DFT results

Ag₆Ni₁₂NbTi₁₁ (Amm2, #38) was studied in OFR2, where its density of states N(E) averaged over approximately EF ± 0.4 eV equals 0.803 states/eV per atom.

Within PBEsol, a Bi-on-Nb substitution (site 1 of 2) in Nb₄TaHfN₆ (P6̄m2, #187) (with 25% bismuth) is found to have a density of states N(E) averaged over approximately EF ± 0.4 eV of 0.276 states/eV per atom.

Within HSE06, MnCuIn₂S₄ (I4̄2m, #121) is found to have a density of states N(E) averaged over approximately EF ± 0.4 eV of 0.289 states/eV per atom, a spin polarisation near the Fermi level of -23.46 % and a highest spin moment of any atom of 4.470 Bohr magnetons.

Within OFR2, Sn substituting for Si (site 2 of 2) in Pt10GeSi4 (P-1) (1 in 8) is found to have a density of states N(E) averaged over approximately EF ± 0.4 eV of 0.229 states/eV per atom.

Ge substituting for As in Sr2Ni2As2N (C2/m) (1 in 8) was studied in r2SCAN, where its density of states N(E) averaged over approximately EF ± 0.4 eV equals 0.566 states/eV per atom.

Within r2SCAN+rVV10, a Co-on-Ta substitution (4-fold site) in Ta₅B₂P (Fmmm, #69) (on 1 of 20 sublattice sites) is found to have a density of states N(E) averaged over approximately EF ± 0.4 eV of 0.269 states/eV per atom, a spin polarisation near the Fermi level of -4.74 %, a total spin moment per cell of 1.003 Bohr magnetons and a highest spin moment of any atom of 1.060 Bohr magnetons.

Within LDA, Ti3Ni4 (R-3) is found to have a density of states N(E) averaged over approximately EF ± 0.4 eV of 0.917 states/eV per atom.

LaZn5Ga7 (C2) was studied in HSE06 (remark: doubtful), where its density of states N(E) averaged over approximately EF ± 0.4 eV equals 0.305 states/eV per atom.

Within HSE06, Ni on a lattice site in indium (In) (I4/mmm, #139) (on 1 of 32 sublattice sites) is found to have a density of states N(E) averaged over approximately EF ± 0.4 eV of 0.412 states/eV per atom.

C15b Ni₄LaMg was studied in TPSS, where its density of states N(E) averaged over approximately EF ± 0.4 eV equals 0.858 states/eV per atom.

Ti3CoAl8 (P2/m) was studied in EV93, where its density of states N(E) averaged over approximately EF ± 0.4 eV equals 0.489 states/eV per atom.

Within PBEsol+SOC, antiperovskite Cu₄N (Pm3̄m, #221) is found to have a density of states N(E) averaged over approximately EF ± 0.4 eV of 0.343 states/eV per atom.

Within WC, Nb substituting for Zr (12-fold site) in Zr6SiSb2 (P31m) (1 in 18) is found to have a density of states N(E) averaged over approximately EF ± 0.4 eV of 0.732 states/eV per atom.

A Ni-on-Al substitution (4-fold site) in Al₂PdLa₂ (C2/m, #12) (on 1 of 12 sublattice sites) was studied in r2SCAN+rVV10, where its density of states N(E) averaged over approximately EF ± 0.4 eV equals 0.702 states/eV per atom.

A Sn-on-vanadium substitution in IrMoV₂ (Fm3̄m, #225) (on 1 of 16 sublattice sites) was studied in PBEsol, where its density of states N(E) averaged over approximately EF ± 0.4 eV equals 1.047 states/eV per atom.

Within r2SCAN+SOC, neutral Al on the W site (next to 12 Al) in Al₅W₂Ti (P4/mmm, #123) (supercell size: 32 atoms) is found to have a density of states N(E) averaged over approximately EF ± 0.4 eV of 0.475 states/eV per atom.

Within PBEsol, an Er-on-Sn substitution in SnTi₂ (P6₃/mmc, #194) (with 16.7% erbium) (remark: doubtful: the average over energy may be far from the value at the Fermi level itself, and can even change the other way) is found to have a density of states N(E) averaged over approximately EF ± 0.4 eV of 1.296 states/eV per atom.

An Au-on-Zn substitution in ZnAg₃Y₄ (P4/mmm, #123) (on 1 of 4 sublattice sites) was studied in AM05, where its density of states N(E) averaged over approximately EF ± 0.4 eV equals 0.881 states/eV per atom.

Ga4NP2Sb (Pmm2) was studied in r2SCAN+SOC, where its density of states N(E) averaged over approximately EF ± 0.4 eV equals 0.115 states/eV per atom.

Within PBEsol, an O-on-F substitution in cubic perovskite potassium iron(II) fluoride (with 16.7% oxygen) is found to have a density of states N(E) averaged over approximately EF ± 0.4 eV of 0.510 states/eV per atom, a spin polarisation near the Fermi level of -76.97 % and a total spin moment per cell of 8.785 Bohr magnetons.

Within r2SCAN+SOC, an Ir-on-Pt substitution in Pd₃PtP (C2/m, #12) (on 1 of 6 sublattice sites) is found to have a density of states N(E) averaged over approximately EF ± 0.4 eV of 0.482 states/eV per atom.

Within PBEsol, a Ta-on-Zr substitution in CuPd₂Zr (Pmmn, #59) (on 1 of 8 sublattice sites) is found to have a density of states N(E) averaged over approximately EF ± 0.4 eV of 0.426 states/eV per atom.

Within HSE12, a neutral missing Mg atom in AgSc₃Mg₂ (P4/mmm, #123) (supercell size: 24 atoms) is found to have a density of states N(E) averaged over approximately EF ± 0.4 eV of 0.624 states/eV per atom.

Within HSE06, a Sn-on-Bi substitution in BiSc₄Se₂ (P2₁/m, #11) (on 1 of 4 sublattice sites) is found to have a density of states N(E) averaged over approximately EF ± 0.4 eV of 0.460 states/eV per atom.